compound	symmetry	functional	mean longitudinal polar phonon [meV]
hexagonal As<sub>3</sub>Ca<sub>2</sub>CuZn<sub>2</sub>	P6<sub>3</sub>/mmc	r²SCAN	28
Ag2ZnSiS4	Pc	r²SCAN	35
monoclinic NOSe<sub>2</sub>Y<sub>3</sub>	C2/m	r²SCAN	42
tetragonal BaN<sub>2</sub>Ti	P4/nmm	r²SCAN	58
tetragonal Ag<sub>2</sub>AlBS<sub>4</sub>	I-4	r²SCAN	43
monoclinic CaSc<sub>2</sub>Te<sub>4</sub>	P2/m	r2SCAN+rVV10 and r2SCAN	28
tetragonal AgErTe<sub>2</sub>	P-42<sub>1</sub>m	r2SCAN+rVV10 and r2SCAN	18
monoclinic GeO<sub>6</sub>Si<sub>2</sub>	C2/c	r²SCAN	87
VO(PO4)	P4/n	r2SCAN+rVV10 and r2SCAN	91
tetragonal Ag<sub>2</sub>BeS<sub>4</sub>Sn	I-42m	r²SCAN	37
monoclinic BiO<sub>3</sub>Sr	C2/m	r²SCAN	38
AgInW2O8	P2/c	r²SCAN	62